At the WC level, GaYN2 in R3m shows a calculated band gap of 1.07 eV.